First-principles data

## trigonal magnesium cadmium fluoride (Mg2CdF6) (P-31m, No. 162)
r²SCAN results
net moment: 0.0 μB per atom

## monoclinic ArFeF4 (P21/c, No. 14)
r2SCAN+U results
volume: 18 Å³ per atom

## Ca3Mn2FeGe3 (Pmmn)
r²SCAN results
net moment: 0.0 μB per atom

## orthorhombic calcium ferrate(IV)
r²SCAN results
shear modulus: 90 GPa
Young's modulus: 232 GPa

## tetragonal cesium lutetium aluminum oxide (Cs2LuAlO4) (I-4, No. 82)
r²SCAN results
energy of formation: -2.8 eV per atom

## tetragonal strontium gold silicide (SrAuSi3) (I4mm, No. 107)
r²SCAN results
density: 6.31 g/cm³
energy above competing phases: 77 meV/atom
cohesive energy: 4.22 eV/atom
states at Fermi level: 0.24 per eV per atom

## monoclinic cadmium manganese iodide (Cd5Mn3I16) (C2, No. 5)
r2SCAN+rVV10 results
net moment: 0.0 μB per atom

## triclinic CsCoO4B (P1, No. 1)
r2SCAN+U results
volume: 18 Å³ per atom

## NdReB2 (Pnma)
GGA-PBE results
shear modulus: 116 GPa
Young's modulus: 289 GPa

## triclinic potassium nickel fluoride (KNi2F8) (P-1, No. 2)
r2SCAN+rVV10 results
energy of formation: -2.1 eV per atom

## IrAsI (P-3m1)
HSE results
theoretical band gap: 1.1 eV

## hexagonal strontium indium arsenide (SrIn2As2) (P63/mmc, No. 194)
r2SCAN+rVV10 results
theoretical least direct gap: 0.10 eV